Simulation summary

We ran r²SCAN+rVV10 on the reaction [C2H3O2]* + WCl5 → Cl* + [C2H3O2]WCl4 at a full inhibitor layer of acetic acid (bound by AcOH + NH2* → C2H3O2* + NH3; 4.3 per nm²) on amorphous Si3N4, surface groups: 4.3 NH2/nm² + 4.3 NH/nm² (slab cell with a surface area of 1.16 nm²) (remark: not checked against measurements; its edge-sharing tetrahedra may be unusually reactive; one patch of a glass that a learned potential made; the slab has a lower form) and found that its ETS relative to the separated reactants is 0.30 eV, its Ea from the adsorbed state is 1.33 eV and its energy of the separated products relative to the separated reactants is -0.13 eV. When gaseous BCl2(NMe2) (name: dichloro(dimethylamino)borane) is calculated with ωB97X-D3(BJ), the r(B-Cl) (center to ligand) is 1.772 angstrom, the r(B-N) is 1.388 angstrom, the Cl–B–Cl angle is 116 degrees and the Cl–B–N interatomic angle is 122 degrees. When an N atom (in C2H6N; bonded to 2 C, and to 2 Ru of the surface; one of 2 alike) of the adsorbed product of the step Ti(NMe2)3* → Ti(NMe2)2* + NMe2* (earlier: Ti(NMe2)4 dissociates at its bond to NMe2) on adsorbate-free Ru(0001) (adsorbed at a surface density of 0.99 × 10¹⁴ per cm²) is calculated with r²SCAN ΔSCF on r²SCAN+rVV10 geometries (remark: not checked against measurements; the product may have lower forms), the N 1s binding energy shift with respect to N bound to 2 C and one Ti in gas-phase TDMAT (work function of the adsorbate-free surface added) is 0.71 eV, the initial-state part of the N 1s shift (relative to N bonded to 2 C and Ti in gaseous Ti(NMe2)4, after adding the adsorbate-free surface's work function) is 3.20 eV and the final-state (screening) part of the N 1s shift (relative to N bonded to 2 C and Ti in gaseous Ti(NMe2)4, after adding the adsorbate-free surface's work function) is -2.49 eV. When Al-substituted wurtzite Zn0.67Mg0.33O (cation-site fraction 12.5%) with compensating cation vacancies (cation-site fraction 6.25%) (zero stress, one Zn23Mg16Al6O48 special quasirandom structure (SQS)) is calculated with HSE (remark: the same calculation in r2SCAN+rVV10 missed its lab check), the high-frequency relative permittivity ε∞ perpendicular to c is 3.12 and the out-of-plane optical dielectric constant (parallel to c) is 3.17. We ran HSE on W_{i} in ferroelectric lithium niobate (remark: a lower state may be missing; a further charge may be stable; the guest may have taken a host atom's site; this method missed its lab check) and found that its maximum stable charge state, q_max is 6 e. We ran r²SCAN+rVV10 on the reaction iPrOH → C3H7O* + H* (by C-H scission, on the surface's metal atoms; iPrOH = isopropanol) on pristine TiN(100) (slab cell with a surface area of 1.16 nm²) (remark: this method missed its lab check on barriers) and found that its ETS relative to the separated reactants is 0.85 eV. When Ga-doped tetragonal (P42/nmc) ZrO2 with Ga on 12.5% of cation sites and compensating vacancies on 3.12% of O sites (zero stress, one Zr28Ga4O62 special quasirandom structure (SQS)) is calculated with HSE06 on r²SCAN+rVV10 geometries (remark: not checked against measurements; the polar phase is strongly distorted; the tetragonal cell is distorted, and is tetragonal only on average), the offset of the highest occupied level from that of the polar Pca2_1 phase, aligned at the anions is 0.01 eV and the conduction-band offset relative to the polar Pca21 phase (anion-aligned) is -0.03 eV. We ran PBEsol ΔSCF on r²SCAN+rVV10 geometries on a surface Si atom (bonded to 3 Si, and to N of the adsorbate; 0.4 Å below the adsorbate-free surface's top heavy atom; one of 2 alike) beside intact adsorbed N2O on unpassivated silicon (100) in the p(2×2) tilted-dimer structure (adsorbed at a surface density of 0.85 × 10¹⁴ per cm²) (remark: at best metastable, as a reacted form is lower) and found that its BE(Si 2p3/2) relative to E_vac of the surface prior to adsorption (single-line experimental calibration) is 104.57 eV and its Si 2p3/2 binding energy shift relative to the substrate peak is 0.23 eV.